DFT results

a free-standing (-111) film of 6 cation layers cut from monoclinic (P21/c) ZrO2 (with 2 H2O taken up on each face, doped with 1 La for Zr and 1 interstitial H per 44 Å² cell, dopants in the middle layers) was studied in LDA on r2SCAN+rVV10 geometries (remark: not checked against measurements), where its doping reaction energy (reactants: H₂O and hexagonal La₂O₃, by-product: monoclinic ZrO₂) equals 0.421 eV per La.

Within LDA on r2SCAN+rVV10 geometries, a free-standing wurtzite (P6_3mc) AlN(101̄0) slab with 6 cation layers (unpassivated slab, 3×2 in-plane supercell, 1 La in place of Al per 92 Å², dopants in the second cation plane) (remark: not checked against measurements) is found to have a solution energy (taking up rock-salt LaN and giving off wurtzite AlN) of 1.978 eV per La and a ΔE_vac(doped) − ΔE_vac(undoped) with ΔE_vac taken as dopant-side face minus far face of -0.63 eV.

I41/amd TiO₂ (anatase) as a freestanding (101) slab 6 cation layers thick (2 × 1 lateral supercell, no passivation, La_Ti ×1 and F_O ×1 per 39 Å² cell, dopants in the outermost cation plane) was studied in LDA on r2SCAN+rVV10 geometries (remark: not checked against measurements), where its solution energy (taking up hexagonal La2O3 and HF and giving off rutile TiO2 and H2O) equals -0.943 eV per La and its ΔE_vac(doped) − ΔE_vac(undoped) with ΔE_vac taken as dopant-side face minus far face equals -1.93 eV.

a substrate-free HfO₂ film 6 cation layers thick, cut parallel to the (111) plane of the monoclinic P21/c crystal (without passivation, 1 La at Hf sites and 1 H interstitials per 49 Å² cell, dopants in the second cation layer) was studied in r2SCAN on r2SCAN+rVV10 geometries (remark: not checked against measurements), where its doping reaction energy (reactants: H₂O and hexagonal La₂O₃, by-product: monoclinic HfO₂) equals -0.069 eV per La and its ΔE_vac(doped) − ΔE_vac(undoped) with ΔE_vac taken as dopant-side face minus far face equals -0.29 eV.